Simulation summary

Formula & Symmetry & System & Method & Remark & Result \\
\hline
LiSrBi & Pnma & neutral Bi vacancy, 24-atom cell, from the pure elements & AM05 & - & defect formation energy 3.71 eV \\
Y$_4$In$_2$O & I4/mmm & neutral Y$_\text{In}$, vs. pure elements, 35 atoms/cell & r2SCAN+D3(BJ) & - & defect formation energy 3.62 eV \\
Cr2TiO4 & C2/c & neutral Ti-on-Cr antisite, 28-atom cell & GGA-PBEsol & - & total spin moment m$_s$ of the cell 4.074 Bohr magnetons; maximum site-projected spin moment 2.848 Bohr magnetons \\
MgHfSn$_2$ (11$\bar{2}$0) & R$\bar{3}$m & 8.3-Å-thick slab & MVS & - & average DOS within approximately ±0.2 eV of the Fermi level 0.428 states/eV per atom \\
Y$_2$Cu$_3$GaGe$_4$ & P$\bar{4}$m2 & - & r²SCAN & - & a 4.098 Å; c 10.31 Å \\
K$_2$CuNbSe$_4$ (010) & Fddd & 6.7-Å-thick slab & r²SCAN & - & EA 2.82 eV \\
MnAgZn (110) & P4/nmm & 5.9-Å-thick slab & r2SCAN+rVV10 & - & average DOS within approximately ±0.2 eV of the Fermi level 0.520 states/eV per atom \\
CrV2MoN4 & P3m1 & (11-20) surface, 6.8 Å film & PET-OMat-S (machine-learned potential) & - & surface energy γ 2.46 J m⁻² \\
Pt$_4$CuSn (100) & C2/m & 8.8-Å-thick slab & r²SCAN & - & computed E$_g$ 0.00 eV \\
SrNiCuZn & R3m & - & HSE12s & - & average DOS within approximately ±0.4 eV of the Fermi level 0.372 states/eV per atom \\
Nb$_2$CuZn$_3$ & P6$_3$/mmc & - & r2SCAN+rVV10 & - & enthalpy of formation -0.17 eV atom⁻¹ \\
A15 Mo3Pt & Pm-3n & Ir substituting for Pt, 12.5% Ir & HSE & doubtful & average DOS within approximately ±0.4 eV of the Fermi level 0.831 states/eV per atom \\